DFT results

- atomic F on the H-terminated Si(110) surface, with every outermost Si atom capped by one H, coverage 0.80 per nm²: r2SCAN+rVV10 (remark: a bond of the surface opens) shortest adsorbate–surface F–Si distance 1.61 Å